Computed values

gaseous CrO(OH)Cl2I by PBE0-D3(BJ)//ωB97X-D3(BJ) (remark: the singlet is spin-contaminated, so the true gap may be twice this; hybrids probably favor this open-shell state too much) => singlet energy relative to the triplet 1.3 kJ mol⁻¹
gaseous Ni(SiHCl2)(dmap), dmap: 1-dimethylamino-2-propoxide by PW6B95-D3(BJ)//ωB97X-D3(BJ) (remark: a ground state's spin is unsure) => singlet energy relative to the triplet 7.5 kJ mol⁻¹
gaseous RhHBrCl3 by PBE0-D3(BJ)//ωB97X-D3(BJ) (remark: the singlet is spin-contaminated, so the true gap may be twice this; a species has a lower, rearranged form) => singlet energy relative to the triplet 5.0 kJ mol⁻¹